Calculated properties

non-crystalline SiO₂ with 4.1 surface OH groups per square nanometer, reaction O-H* + HfCp(NMe2)3 → O-Hf(C5H5)(NMe2)2* + HNMe2 (HfCp(NMe2)3 = (cyclopentadienyl)tris(dimethylamido)hafnium) at a full inhibitor layer of bis(dimethylamino)dimethylsilane (bound by SiMe2(NMe2)2 + H* → SiC4H12N* + C2H7N; 2.1 per nm²), 10 Pa gas pressure, 1.45 nm² cell
functional: transition-state theory on HSE06-D3(BJ)//r2SCAN+rVV10
remark: not checked against measurements; an unconfirmed saddle; includes a rearrangement of the surface; one patch of a glass that a learned potential made; the slab has a lower form; with estimated vibrations
log₁₀ of the net reaction rate per surface site (s⁻¹) at 150 °C, side reactions ignored: -5.4
log₁₀ of the net reaction rate per surface site (s⁻¹) at 250 °C, side reactions ignored: -5.4
log₁₀ of the net reaction rate per surface site (s⁻¹) at 350 °C, side reactions ignored: -5.4